First-principles data

DFT-PBEsol gives neutral antisite arsenic on the sulfur sublattice (site 1 of 2) in rhombohedral Y8As3PS4 [R-3m] (32-atom cell) a DOS near EF (about ±0.4 eV) of 0.295 states/eV per atom.